Compound & Space group & System & Functional & Remark & Result & lab value \\
\hline
KBaScWO$_{6}$ (112) & P4$_{2}$/mmc & - & DFT (r2SCAN) & - & surface formation energy 1.22 J/m^2 & - \\
Ca$_{2}$PbF$_{6}$ & P$\bar{6}$ & - & DFT (r2SCAN) & - & mean atomic volume 13.1 Å³/atom & - \\
HfPSe & P4/nmm & - & DFT (r2SCAN) & - & formation energy from the elements -1.20 eV/atom & - \\
bismuth pyrotitanate & I$\bar{4}$2d & - & DFT-PBEsol & - & crystallographic density D$_{x}$ 7.43 g cm⁻³; energy relative to the most stable decomposition products 23 meV atom⁻¹ & - \\
Bi$_{2}$HgO$_{4}$ & C2/m & - & r2SCAN+rVV10 & - & mean atomic volume 16.4 Å³/atom & - \\
Ag$_{2}$CuPSe$_{4}$ & I$\bar{4}$ & - & hybrid DFT (HSE06) & - & computed band-gap energy 1.29 eV & - \\
LiSrAl$_{2}$N$_{3}$ (11$\bar{2}$1) & P6$_{3}$/mmc & - & DFT (r2SCAN) & may be polar & surface formation energy 0.70 J/m^2 & - \\
KBaPt$_{4}$ & F$\bar{4}$3m & hydrogen interstitial & DFT (r2SCAN) & in a cell of 12 atoms & binding energy (BE) of one additional H atom -0.11 eV; relaxation volume of one H interstitial 6.0 Å³ & - \\
W$_{7}$HgTeSe & P4/nmm & - & r2SCAN+rVV10 & - & net magnetization 0.00 μB/atom & - \\
Mn$_{2}$Rh$_{2}$Sb & P4/nmm & - & DFT-PBEsol & - & formation energy from the elements -0.14 eV/atom & - \\
GaAl$_{5}$O$_{9}$ & P3c1 & - & DFT (r2SCAN) & - & modulus of rigidity 152 GPa; modulus of elasticity in tension 380 GPa & - \\
Cs2Dy2SeS3 & R-3m & (10-14) surface & r2SCAN+rVV10 & - & surface formation energy 0.89 J/m^2 & - \\
Ba4SrH4(CN2)3 & C2/m & - & DFT (r2SCAN) & - & mean atomic volume 19.8 Å³/atom & - \\
B2AsP & I-42d & (100) surface & DFT (r2SCAN) & - & ionization energy 5.26 eV & - \\
gallium arsenide & - & - & r2SCANh & - & computed band-gap energy 1.49 eV & band gap = 1.42 eV (300 K, bulk) \\
potassium rhodanide (100) & Pbcm & - & DFT (r2SCAN) & - & surface formation energy 0.18 J/m^2 & - \\
Ag$_{2}$HgGeSe$_{2}$S$_{2}$ & P1 & spin-paired calculation & DFT (r2SCAN) & - & crystallographic density D$_{x}$ 5.99 g cm⁻³; cohesive energy (E$_{coh}$) 2.90 eV/atom & - \\
Cs2MgTe2 & P42/mnm & - & r2SCAN+rVV10 & - & net magnetization 0.00 μB/atom & - \\
NaGaO2 & Pnma & - & hybrid DFT (HSE06) & - & computed band-gap energy 4.27 eV & - \\
LiGaSn (11$\bar{2}$0) & P6$_{3}$mc & - & DFT (r2SCAN) & - & work function 3.91 eV & - \\
Al$_{5}$Ge (131) & Cmmm & - & DFT (r2SCAN) & - & work function 4.17 eV & - \\
Sr$_{2}$TiGeO$_{6}$ & P4/mmm & - & DFT (r2SCAN) & - & computed band-gap energy 2.01 eV & - \\
garnet-type Ca$_{3}$Ga$_{2}$Ge$_{3}$O$_{12}$ & - & - & DFT-PBEsol & - & crystallographic density D$_{x}$ 4.84 g cm⁻³; energy relative to the most stable decomposition products -40 meV atom⁻¹ & - \\
Ag2HgGeS4 & Pc & - & r2SCANh & - & formation energy from the elements -0.33 eV/atom & - \\
Ti6Ru3ZnAl2 & I4/mmm & - & DFT (r2SCAN) & - & mean formation energy of a set of vacancies 0.58 eV & - \\
Ni$_{2}$AlSi$_{2}$ & P$\bar{3}$m1 & - & DFT (r2SCAN) & - & computed band-gap energy 0.00 eV & - \\
Hf5Ir2Cu3AlSn4 & Cmc21 & - & DFT (r2SCAN) & - & computed band-gap energy 0.00 eV & - \\
Nb2CoSi2 & Immm & - & DFT (r2SCAN) & - & formation energy from the elements -0.69 eV/atom & - \\
KIn3Cr2V2Cl12 & C2 & - & DFT (r2SCAN) & - & mean atomic volume 24.3 Å³/atom & - \\
Rb$_{2}$Na (0001) & P6$_{3}$/mmc & - & r2SCAN+rVV10 & - & work function 2.35 eV & - \\
HfBe$_{2}$ (10$\bar{1}$1) & P6/mmm & - & DFT (r2SCAN) & - & surface formation energy 2.11 J/m^2 & - \\
nickel(II) sulfide & P4$_{2}$/m & - & DFT (r2SCAN) & - & crystallographic density D$_{x}$ 5.22 g cm⁻³; energy relative to the most stable decomposition products 59 meV atom⁻¹; cohesive energy (E$_{coh}$) 4.21 eV/atom; Fermi-level density of states 0.05 per eV per atom & NiS (millerite, R3m): cohesive energy = 4.12 eV per atom; NiS (rhombohedral, R3m): density = 5.5 g/cm³ \\